DFT results

Q: What does HSE06@PBE give for ordered KBr0.75Cl0.25 [Im-3m]?
A: The calculated band gap is 5.44 eV.